formula; case; functional; remark; result
the hcp Ru(0001) / 7 atomic planes of N-terminated rock-salt TaN(111) / hcp Ru(0001) junction; listed from the bottom up, matched at 4:3:4 surface cells, strained by up to 0.3%, each crystal's close-packed rows turned from the last one's by 30° then 30°; r2SCAN; an idealized interface; "interplanar separation across the TaN/upper Ru interface 1.96 angstrom; min. N-Ru interatomic distance, TaN/Ru (top interface) 2.10 angstrom; min. Ta-Ru interatomic distance, TaN/Ru (top interface) 2.88 angstrom"
bare RuAl(110) surface; "C atom (bonded to 3 H and Si; one of 2 alike) of intact adsorbed SiMe2Cl2, θ = 1.00 nm⁻²"; PBEsol ΔSCF on r²SCAN+rVV10 geometries; "not checked against measurements; at best metastable, as a reacted form is lower; the hole is probably overscreened in this small cell"; core-level C 1s binding-energy shift (relative to C bonded to 3 H and Si in gaseous SiMe2Cl2, after adding the adsorbate-free surface's work function) -0.80 eV
amorphous In-Ga-O with In:Ga = 1:5; "O atom (neighbours Ga at 1.85 Å (which has 3 O), Ga at 1.93 Å (5 O), Ga at 2.04 Å (6 O); 3.45 Å from the defect) at interstitial H (charge 0; as a hydroxyl; nearest metals Ga at 2.1 Å, Ga at 2.4 Å, In at 2.7 Å, Ga at 2.7 Å and Ga at 3.3 Å)"; r2SCAN; "not checked against measurements; a learned potential made the glass; this form is never the stable one in HSE06"; "oxygen-17 isotropic hyperfine coupling (HFC) -51.2 MHz; oxygen-17 principal hyperfine parameter A of smallest magnitude -39.0 MHz; ¹⁷O hyperfine principal value (intermediate in magnitude) -39.5 MHz; ¹⁷O hyperfine coupling A_zz (largest-magnitude principal value) -75.2 MHz"
H-transfer step from adsorbed RuH2(PF3) to the Ru(0001) surface, RuH2(PF3)* → RuH(PF3)* + H*; -; rev-vdW-DF2; "this method puts whole depositions too far uphill; a bond is so stretched that an adsorbate may be little more than its pieces; a ligand is bound by another atom than usual"; reaction energy relative to isolated adsorbed species, without coadsorbate interactions -0.56 eV